{"compound": "hexagonal KSn2SbF2", "space_group": "P-6m2", "system": "external pressure of 2 GPa", "method": "rev-vdW-DF2", "V/N [A^3/atom]": 23.7}
{"compound": "Hg5S4Se", "space_group": "R3m", "method": "MACE-MPA-0 (machine-learned potential)", "G_VRH [GPa]": 14.10, "Young's modulus (Voigt–Reuss–Hill average) [GPa]": 38.36, "C11 [GPa]": 65.49, "C12 [GPa]": 38.74, "C13 [GPa]": 31.38, "C33 [GPa]": 78.79}